First-principles data

According to optB88-vdW//r²SCAN+rVV10, tetrakis(tert-butoxo)hafnium adsorbed on a full inhibitor layer of acetylacetone (enol) (bound by Hacac → C5H7O2* + ½ H2; 2.5 per nm²) on clean Ru(0001) (1.57 nm² supercell) (remark: not checked against measurements) has a ΔE_ads for the molecularly adsorbed state (negative = stable) of -1.49 eV.

According to r²SCAN+rVV10, an isolated W adatom on strained Ir(111) (in-plane ε_xx = ε_yy = −3%) has a closest Ir separation at the energetically most favourable adsorption site of 2.34 Å, an adsorption height at the most stable site, measured from the clean surface's topmost atom of 1.87 Å, a net atomic charge from Bader analysis at the most stable site of 0.85 e, a magnitude of the Hirshfeld atomic spin population N↑ − N↓ of the adatom at the minimum-energy site of 0.00 μ_B and a hcp−fcc hollow-site energy difference of -0.101 eV.

At the PBEsol + Boltzmann transport with a constant mean free path level, MgAl2Si2 (space group P-3m1) (r2SCAN structure) (remark: the same calculation in r2SCAN missed its lab check) shows a normal Hall coefficient at 295 K (low field along a, negative for n-type conduction) of -8.16 ×10⁻¹⁰ m³/C, an ordinary Hall coefficient R_0 in the low-field limit (T = 295 K, H ∥ c, negative for electrons) of -9.88 ×10⁻¹⁰ m³/C and a direction-averaged ordinary low-field Hall coefficient R_H at 295 K (negative for electrons) of -8.74 ×10⁻¹⁰ m³/C.

At the DD-PBE0 level, V_O in amorphous In-Ga-O (In:Ga = 3:1 at. ratio) (180-atom supercell, sample 1, E_F at the CBM, referenced to ½O2) (remark: a learned potential made the glass; not checked against measurements) shows a site-minimum formation energy, charge +2 of 2.12 eV.

According to r²SCAN, the 11 O atoms (those within 4 Å of the defect) at an O vacancy (charge +2; the missing O was bonded to 2 In and 2 Ga; nearest metals Ga at 2.3 Å, In at 2.3 Å, Ga at 2.6 Å, In at 2.6 Å and In at 3.4 Å) in a-InGaZnO (In:Ga:Zn = 4:2:3) (remark: not checked against measurements; a learned potential made the glass; without the cell's charged background, about 0.2 eV higher per unit of positive charge) has an average initial-state O 1s BE shift vs. the same atoms in the defect-free cell of 0.29 eV.

According to r²SCAN + a Boltzmann size-effect model, D022 NbPd3 (space group I4/mmm) ((110) top surface, current along [1-11], single crystal with fully diffuse surfaces) (remark: not checked against measurements; its bulk resistivity comes from a calculation that missed its lab check) has a 295 K resistivity of a square nanowire, 5 nm × 5 nm cross-section of 55.7 μΩ cm, a 295 K resistivity of a square nanowire, 10 nm × 10 nm cross-section of 36.3 μΩ cm and a 295 K resistivity of a square nanowire, 20 nm × 20 nm cross-section of 26.3 μΩ cm.

According to r²SCAN ΔSCF on r²SCAN+rVV10 geometries, a C atom (bonded to 2 C and O) of intact adsorbed hexafluoroacetylacetone (enol) on unpassivated silicon (100) in the p(2×2) tilted-dimer structure (surface coverage 0.85 nm⁻²) (remark: its lab check passed, but had no case like this; less sure, as electrons probably drifted into a level that the hole pulls down) has a C 1s core-level binding energy (CLBE, from the surface's pre-adsorption vacuum level, aligned to one measured peak) of 291.70 eV.

At the r²SCAN on HSE06 geometries level, Li on Zn's site in InGaZnO4 (space group P2/m) (Ga and Zn ordered in rows, charge +1, spin 1, about C1 symmetry, nucleus: Ga with 4 O at 1.84 to 1.87 Å, 2.66 Å from the atom with the most spin) (remark: the isotropic part lacks core polarization; in a test radical the isotropic part was over 25% off the all-electron value) shows a gallium-69 contact hyperfine constant of -18.0 MHz and an axial hyperfine coupling constant b of ⁶⁹Ga (with A∥ = a + 2b) of -0.25 MHz.

According to RPBE//rev-vdW-DF2, the reaction SiH4* → SiH3* + H* on Mo(110) precovered with 10.7 O per nm² (1.12 nm² cell) (remark: the layer has a lower arrangement that the search missed; any barrier to entering the layer is left out) has an E_TS − E(gas-phase reactant) of 0.59 eV.

According to RPBE on rescaled r²SCAN geometries, oxygen trapped by the nitrogen vacancy in cubic TiN (titanium(III) nitride) (space group Fm-3m, #225) (oxygen absorbed from gaseous O2 at a site bordered by 6 Ti, counting the cost of creating the vacancy by moving one N to its elemental phase) (remark: not checked against measurements) has a solution energy without ZPE correction of -1.63 eV and a dissolution energy with r2SCAN zero-point correction of -1.61 eV.

At the HISS level, a •N=Si2 center near the interface of Si3N4 on Si(001) (3.1 Å into the amorphous Si3N4 from interface 1, total charge 0, reaction: N• + H2 → N-H + H) (remark: one path at one site in one model; the products have a lower arrangement; not checked against measurements) shows a reverse activation energy of 0.75 eV.

At the RPBE on rescaled rev-vdW-DF2 geometries level, substitutional I on the Ti site 4.2 Å below the Si-terminated C49-TiSi2(021) surface (axes a < c < b) (remark: the same calculation in rev-vdW-DF2 missed its lab check on pure metals; the real surface would probably be partly covered by its own adatoms) shows an energy to replace one titanium atom with iodine, referred to gaseous HI less half a molecule of H2 and to solid titanium of 7.71 eV.